DFT results

a-SiO₂ terminated by OH at an areal density of 4.1 nm⁻², gain peak (mostly the antisymmetric Si-O stretch of O bonded to two Si) in the infrared difference spectrum (after less before, reacting groups only, field normal to the surface, 20 cm-1 line width) of the step O-H* + SiHCl3 → O-SiHCl2* + HCl, computational cell 1.5 nm² in area by r2SCAN+rVV10 (remark: not checked against measurements; one small patch, and a learned potential made the glass; the product may have lower forms) -> infrared intensity per cell of a single line as high as the gain peak 210 km/mol
clean Si(001)-(2×1) surface, gain peak (mostly the Ge-H stretch of GeH bonded to three Si) in the infrared difference spectrum (after less before, reacting groups only, field normal to the surface, 20 cm-1 line width) of the step GeH4(g) → GeH3* + H* (at neighbouring atoms of two dimers in one row (bare Ge and bare Ge)), computational cell 2.4 nm² in area by r2SCAN+rVV10 (remark: not checked against measurements; this method's intensities are noisy on Si and Ge, and weak ones by twofold or more; the product may have lower forms) -> infrared intensity per cell of a single line as high as the gain peak 16 km/mol